Calculated properties

rev-vdW-DF2 predicts that HN(CH3)2 adsorbed on Si-terminated ZrSi2(021) (axes c < a < b) (remark: this method missed its lab check) has an adsorption energy, with more negative values meaning stronger binding of -1.06 eV and an E_form (ref. CH4(g), NH3(g), H2(g)) of 0.83 eV.
rev-vdW-DF2//r2SCAN+rVV10 gives the etch step (*Si)2(*SiCl)SiCl → the surface without it + SiCl2(g) (SiCl2 leaving, with its neighbour's Cl) on (2×1)-reconstructed Si(100) carrying one Cl on every dimer atom (lateral cell area of 1.18 nm²) (remark: r2SCAN+rVV10 missed its lab check on barriers; for the first to leave a perfect terrace; other bonds change too) a largest cumulative energy rise from any state to a later one on the reaction and desorption pathway of 4.85 eV.
r2SCAN gives polar orthorhombic (Pca21) HfO2 with La on 12.5% of the cation sites and compensating vacancies on 3.12% of the O sites (stress-free, one quasi-random Hf28La4O62 cell) an εr^S (static, mean) of 24.6, a static dielectric constant for E ∥ a (long axis), clamped cell of 23.1, a κ along b (static, fixed strain) of 24.6 and a static dielectric constant along the polar c axis at fixed strain of 26.1.
r2SCAN predicts that a freestanding 1.84 nm thick membrane with (010) surface orientation, made of orthorhombic NiSi (Pnma, no. 62) (slab of 11 atomic layers, ordered O adlayer (3.5 atoms/nm²) on the top surface) has an electronic density of states D(EF) per atom of the conducting material of 0.302 states/(eV atom).